DFT results

According to Tersoff (force field), SiGe$_{7}$ [P$\bar{4}$3m] (-0.5% equibiaxial strain in (001)) has a strain energy of 0.541 meV atom⁻¹ and a mean in-plane stress σ$_{∥}$ (positive = tensile) of -0.783 GPa. According to GGA-PBEsol, Ta2NbN3 [Imm2] (-0.75% uniaxial strain along [010]) has an atomic volume of 10.6 Å³ per atom. According to optB88-vdW, Y$_{2}$PbSnO$_{6}$ [R32] (remark: without LO-TO splitting) has a highest Γ-point phonon frequency of 642 cm-1. According to r2SCAN+rVV10, Sn2SSe3 [P2/m] has a m$_{h}$* (harmonic average over directions) of 0.657 m_0. According to vdW-DF-C09, AlScInN3 [C2/m] (C2 order with 57% unlike pairs) (remark: doubtful: it includes the strain energy of another functional's geometry) has an energy relative to the Imm2 ordering of -15.45 meV atom⁻¹. According to GGA-PBEsol, rock-salt YbSe [Fm-3m] (+3% biaxial strain in the (001) plane) has a wavenumber of the lowest-lying optical phonon at the Brillouin zone centre (negative if imaginary) of 108.7 cm-1, an average high-frequency dielectric constant of 5.967, a mean long-wavelength refractive index of 2.443 and a birefringence (n$_{e}$ − n$_{o}$) of 0.020. At the GGA-PBE level, delafossite PdCoO2 [R-3m] (at 3 GPa) shows a DOS within ~0.2 eV of E$_{F}$ of 0.191 states/eV per atom and a mean magnitude of the group velocity on the Fermi surface of 4.474 10⁵ m/s. At the PBEsol+D3(BJ) level, Zn$_{2}$SSe [Ima2] shows an energy relative to the R3m ordering of -1.550 meV atom⁻¹. According to r2SCAN meta-GGA, TiSi [Cmmm] (+3% biaxial strain in the (001) plane) has a wavenumber of the lowest-lying optical phonon at the Brillouin zone centre (negative if imaginary) of 137.2 cm-1. At the BLYP level, Ni2NH [P-4m2] (at 16 GPa) shows an atomic volume of 8.1 Å³ per atom. According to rVV10, HfZr$_{3}$O$_{8}$ [I$\bar{4}$2m] (at a pressure of 3 GPa) (remark: doubtful) has a m$_{h}$* (harmonic average over directions) of 1.237 m_0. According to MACE-MPA-0 (machine-learned potential), Nb4MnC2S4 [No. 10] (+3% uniaxial strain along [100]) has an atomic volume of 15.4 Å³ per atom.